Computed values

formula & case & functional & remark & number of slab bonds that remain broken \\
\hline
W(100) without adsorbates & one impact of a neutral 8 eV He atom, incident along the normal, on a line that passes 0.46 Å from W at the top and 1.80 Å from W 1.5 Å below the top, slab at 0 K & r2SCAN molecular dynamics & not checked against measurements; one trajectory, not a mean & 0.00 \\
Br-terminated Si(100)-(2×1) (one Br per dimer atom) & one impact of a neutral 25 eV H atom, incident along the normal, on a line that passes 0.93 Å from Br 2.1 Å above the top and 0.70 Å from Si at the top, slab at 0 K & r2SCAN molecular dynamics & not checked against measurements; the slab is thin for this impact; one trajectory, not a mean & 0.00 \\
bare Pt(111) & one impact of a neutral 6.8 eV Xe atom, incident at 45° from the normal, on a line that passes 1.53 Å from Pt at the top and 1.54 Å from Pt at the top, slab at 0 K & r2SCAN molecular dynamics & not checked against measurements; one trajectory, not a mean & 0.00 \\